Computed values

rev-vdW-DF2 run on TaW (Pmm2, no. 25) (remark: doubtful: the average over energy may be far from the value at the Fermi level itself, and can even change the other way) finished: DOS within ~0.2 eV of EF = 0.916 states/eV per atom
PBEsol run on C₂CuLa (Cmcm, no. 63) finished: DOS within ~0.2 eV of EF = 0.210 states/eV per atom